DFT (r2SCAN) run on B in place of Si at the CoSi(001) (B20)/TaN(0001) (WC-type, Ta-terminated) coincidence interface, Si replaced by a solute atom 0.7 Å from the interface, coverage one solute per 1.54 nm², 8 and 21 surface cells matched, relative rotation 0°, TaN strained -0.5% and -1.5% (remark: not checked against measurements; an idealized interface, with no sites tried inside the TaN; r2SCAN probably overstates its magnetism; the host has moments that may be an artifact; the interface was relaxed in a higher electronic state; the solute relaxes over 1 Å off that site) finished: solute binding energy relative to a substitutional site in bulk CoSi, negative if bound = -0.60 eV